First-principles data

DFT-r2SCAN predicts that KRh$_{3}$O$_{6}$ [No. 176] has a D$_{calc}$ of 4.77 g/cm3, a signed distance to the hull of all other phases (positive above) of 63 meV atom⁻¹, a cohesive energy E$_{c}$ of 4.50 eV/atom and a total DOS at the Fermi energy of 0.77 per eV per atom.

r2SCAN+rVV10 predicts that ZnBe$_{3}$Te$_{4}$ [No. 156] has an average volume per atom of 23.8 Å³ per atom.